Simulation summary

LiNiTc2O8 (space group P-3m1, trigonal) | DFT-r2SCAN | spin wave stiffness: 310 meV Å² | exchange stiffness: 0.82 pJ/m
Ba2LaF8 (space group I4/mmm, tetragonal) | DFT-r2SCAN | spin wave stiffness: 154 meV Å² | exchange stiffness: 0.36 pJ/m
Ra2MgPaO6 (space group Fm-3m, cubic) | DFT-r2SCAN | spin wave stiffness: 804 meV Å² | exchange stiffness: 2.1 pJ/m
Ni2IrGe (space group P4/mmm, tetragonal) | DFT-r2SCAN | spin wave stiffness: 469 meV Å² | exchange stiffness: 3.4 pJ/m
V3W3Al2 (space group R32, rhombohedral) | DFT-r2SCAN | spin wave stiffness: 615 meV Å² | exchange stiffness: 1.8 pJ/m
Ba3YHf2O9 (space group P-3m1, trigonal) | DFT-r2SCAN | spin wave stiffness: 618 meV Å² | exchange stiffness: 1.1 pJ/m
VCrMn2 (space group P4/mmm, tetragonal) | DFT-r2SCAN (remark: may be wrong, to judge by measurements) | spin wave stiffness: 9870 meV Å² | exchange stiffness: 71 pJ/m
Ni2IrCu (space group Cmmm) | DFT-r2SCAN | spin wave stiffness: 550 meV Å² | exchange stiffness: 6.3 pJ/m